Simulation summary

Task: estimate the PBE0-D3(BJ)/SMD//B3LYP-D4 result for the aqueous cleavage of the Si-O bond of Si(OSi(OH)3)F2-OSi(OH)3 (a cluster model of SiO2) by acid hydrolysis with H3O⁺ (3 further explicit waters, etchant at 1 mol/L, an alternative to the lowest path found, associative path) (remark: this method missed its lab check; probably too high, as the hydronium must stay beside the bond).
Answer: overall free-energy barrier ΔG‡ (25 °C, largest climb from the reactants or any earlier minimum) 74.0 kJ mol⁻¹